With rev-vdW-DF2, we obtain for RhCl* on O-precovered Rh(211), 15.0 O nm⁻² (cell cross-section 1.07 nm^2) (remark: the surface itself rearranges; the layer rearranges into a higher form than its reference, and a lower one may exist; the search may have missed a lower arrangement of the layer) a nearest-neighbour distance from adsorbate Rh to surface Rh of 2.51 Å, a d_min(Cl–Rh), adsorbate Cl to surface Rh of 2.49 Å and a r(Rh–Cl) within the adsorbate of 2.31 Å.

Calculations on reacted Pt(MeCp)Me3 (split into C2H6Pt (on Ni and Si), C6H7 (on Ni and Si) and CH3 (on Si)) on bare (010) surface of NiSi (space group Pnma, b < a and b < c) (surface coverage 0.89 nm⁻²) with r2SCAN on r2SCAN+rVV10 geometries (remark: the thin slab distorts; the surface is metastable, as it has a lower form; other products may be lower) yield a work function after adsorption of 3.97 eV.

With r2SCAN on HSE06 geometries, we obtain for the F–F complex (F_O–F_O) in θ-Al2O3 (space group No. 12) (charge -1, spin 1/2, on the O site with 3 Al at a mean 1.83 Å and the O site with 3 Al at a mean 1.79 Å, about C1 symmetry, nucleus: F with 3 Al at 1.96 to 2.02 Å and 1 F at 2.14 Å, part of the defect, 1.98 Å from the atom with the most spin) a spin density integrated over the atom's Voronoi cell of 0.028 electrons.

With DFT-HSE06, we obtain for Ru on the Ti site in antiferrodistortive SrTiO3 (charge +2, spin 1, about C1 symmetry, nucleus: Ti with 6 O at 1.88 to 2.01 Å, 3.93 Å from the atom with the most spin) (remark: not checked against measurements; some of the distortion may be the host's own) a ⁴⁷Ti quadrupolar coupling constant of 9.38 MHz and a η_EFG of 0.89.

Calculations on an O atom (bonded to 2 In and 2 Ga; 2.44 Å from the defect) at an O vacancy holding two H (charge 0; as two H on metals; the missing O was bonded to 3 In and 1 Ga; nearest metals In at 2.1 Å, Ga at 2.2 Å, In at 2.3 Å, In at 2.4 Å and In at 3.3 Å) in In-Ga-O in the amorphous phase (In:Ga at. ratio 3:1) with DFT-r2SCAN (remark: such values missed their lab check; a learned potential made the glass) yield a ¹⁷O quadrupolar coupling constant C_Q of 3.32 MHz and a quadrupolar asymmetry of 0.59.

With DFT-HSE06, we obtain for the Ti–Li complex (Ti_Hf–Li_i) in m-HfO2 (total magnetic moment 1 μB for q = +2 and 0 μB for q = +1) (remark: the same atoms are lower as another defect; such energies were too low in their lab check) a classical (Franck-Condon) emission energy for radiative electron capture at charge +2 of 4.20 eV.

With scalar-relativistic MP2, we obtain for the Ta + Pb system (two neutral atoms in free space) (lowest-lying state found, unrestricted orbitals) (remark: unlike r2SCAN's) a number of unpaired electrons (nα − nβ) at r = 2.4 Å of 5.

With HSE06 on r2SCAN geometries, we obtain for an O atom (bonded to 3 In and 1 Zn; 2.76 Å from the defect) at an O vacancy holding one H (charge -1; as H on metal; the missing O was bonded to 4 In; nearest metals In at 1.7 Å, In at 2.4 Å, In at 2.5 Å, In at 2.5 Å and Zn at 2.8 Å) in In-Zn-O in the amorphous phase (In:Zn at. ratio 2:1) (remark: such values missed their lab check; a learned potential made the glass; it may ionize in a larger cell; metals trap two of the electrons, and in HSE06 such forms are almost never as stable as charge +1; includes a lasting rearrangement of the glass) a ¹⁷O quadrupolar coupling constant C_Q of -1.90 MHz.

Calculations on inward hopping of O at the Ru (10-11) facet (oxygen at 1.5 atoms per nm², moving from its lowest energy minimum at depths up to 2.15 Å to its lowest at depths of 2.15 to 4.3 Å) with BEEF-vdW + harmonic transition-state theory on rescaled rev-vdW-DF2 geometries and vibrations (remark: the same calculation in rev-vdW-DF2 missed its lab check) yield a log₁₀[k(200 °C)/s⁻¹] of -9.9, a log₁₀[k(300 °C)/s⁻¹] of -5.9 and a log₁₀[k(400 °C)/s⁻¹] of -3.1.

Calculations on an O atom (bonded to 2 Ga and 1 Zn at 1.84 to 1.99 Å) in amorphous In-Ga-Zn-O (In:Ga:Zn = 1:3:6) (no defects, quench #7) with HSE06 on r2SCAN geometries (remark: such values missed their lab check; a learned potential made the glass) yield a ¹⁷O quadrupolar coupling constant C_Q of 5.41 MHz.

Calculations on the intermediate in the aqueous cleavage of the Si-F bond of Si(OH)3-F by OH⁻ (2 further explicit waters, etchant at 1 mol/L, associative path; at this point: adduct) with B3LYP-D4/C-PCM yield a Si-F bond distance (bond to the leaving group) of 1.771 Å.

Calculations on an O atom (of a hydroxyl; neighbours In at 2.22 Å (which has 6 O), In at 2.23 Å (6 O); H at 0.968 Å; 0.97 Å from the defect) at interstitial H (charge -1; as a hydroxyl; nearest metals In at 2.5 Å, In at 2.6 Å, In at 2.8 Å, In at 2.9 Å and In at 3.3 Å) in In-Zn-O in the amorphous phase (In:Zn at. ratio 1:2) with DFT-r2SCAN (remark: not checked against measurements; a learned potential made the glass; metals trap two of the electrons, and in HSE06 such forms are almost never as stable as charge +1; includes a lasting rearrangement of the glass; without the cell's charged background, about 0.2 eV higher per unit of positive charge; with the core hole its sign may differ) yield an O 1s BE shift (initial state only) vs. mean O BE of the defect-free film of 0.72 eV and an initial-state chemical shift of the O 1s XPS binding energy from the same atom's defect-free value of 0.87 eV.

Calculations on an In atom (bonded to 6 O at 2.12 to 2.25 Å; 4.1 Å from the defect's centre; 4.1 Å into the amorphous InGaZn4O7 from the interface) at a Zn vacancy with added H (charge -1; 1.4 Å into the amorphous InGaZn4O7 from the interface) in a stack of a-HfO2/a-InGaZn4O7 stack with r2SCAN ΔSCF on HSE06 geometries (remark: atoms' shifts narrowly missed their lab check; one small model of the interface; includes a wider rearrangement of the stack; the passivant doesn't stay bonded at the defect) yield an In 3d BE shift (reference: mean peak position inside the amorphous InGaZn4O7, defect absent) of -0.51 eV.

Calculations on the reaction H2S(g) → S(surface) + H2(g) on clean W(110) surface after uptake of 3.5 S atoms/nm² (0.85 nm^2 surface supercell) with r2SCAN+rVV10 (remark: this method missed its lab check) yield an average reaction energy from zero to this coverage of -3.39 eV.

Calculations on an ordered monolayer of the amine C4H11N (R-NH2 → RNH2*, R = butyl) on unfunctionalized AlN(10-10) (Γ = 2.59 molecules nm⁻², 2/cell) with optB88-vdW on rev-vdW-DF2 geometries (remark: this kind of calculation missed its lab check; such changes were mostly too negative; protons moved, so the layer isn't quite the equation's product) yield a coating-induced work function change Δφ from the vacuum level shift under flat-band conditions of -1.10 eV.

Calculations on one Hf atom on free-standing monolayer 1H-NbS2 with two S vacancies, one in each face and as close as they can be (where it lands) with rev-vdW-DF2 yield a Hf Bader charge of 1.13 e, a Hirshfeld moment on Hf of 0.00 Bohr magnetons, a total magnetic moment of 0.0 Bohr magnetons, a d_min(Hf–S) of 2.41 Å and a d_min(Hf–Nb) of 2.78 Å.